Calculated properties

Zr5Ga4 (P6_3/mcm, No. 193) | DFT (r2SCAN) | 4d-projected electron count per Zr site in the occupied bands: 3.1 | EF-referenced center of mass of the occupied Zr 4d partial DOS: -1.56 eV | 4s-projected electron count per Ga site in the occupied bands: 1.1 | EF-referenced center of mass of the occupied Ga 4s partial DOS: -6.35 eV | 4p-projected electron count per Ga site in the occupied bands: 2.3 | EF-referenced center of mass of the occupied Ga 4p partial DOS: -2.06 eV
MgV6O15 (Cm, No. 8) | hybrid DFT (HSE06) | maximum absolute local magnetic moment on V (atomic-sphere integration): 0.66 μ_B